Calculated properties

At the GGA-PBE level, cubic perovskite cesium magnesium fluoride (remark: doubtful) shows a reciprocal of the direction-averaged inverse hole effective mass of 1.404 m_0.

According to PBE+D3(BJ), a sheet of gallium(II) telluride (GaTe) (+1.5% equibiaxial in-plane strain) has a reciprocal of the direction-averaged inverse hole effective mass of 1.638 m_0, a strain-induced change in total energy of 3.541 meV atom⁻¹ and an average in-plane stress (tensile positive) of 1.029 N/m.

At the WC level, HfNiGe in F-43m shows a reciprocal of the direction-averaged inverse hole effective mass of 0.533 m_0.

At the r²SCAN level, orthorhombic YAgSTe in Pmm2 (+2% (001) biaxial strain, out-of-plane dimension fixed) shows a reciprocal of the direction-averaged inverse hole effective mass of 0.653 m_0, a strain-induced change in total energy of 7.676 meV atom⁻¹ and a mean in-plane normal stress in the tension-positive convention of 2.346 GPa.